{"formula": "adsorbate-free TiN(100) paired with non-crystalline SiO2 bearing 4.1 OH per square nanometre", "case": "initial uptake of MoOCl4 after the inhibitor bis(dimethylamino)dimethylsilane (100 Pa; a layer with a one-molecule gap in each cell wherever it stays), under 10 Pa of precursor", "xc": "transition-state theory on optB88-vdW//r2SCAN+rVV10 (no better than guessing on published processes)", "remark": "r2SCAN+rVV10 missed its lab check on sticking probabilities; first steps on ideal surfaces, not a film's selectivity; one patch of a glass that a learned potential made; the slab has a lower form; this approach missed its lab check on selectivity", "log10 of the uptake rate on TiN(100) over that on SiO2 (250 °C)": 4.8}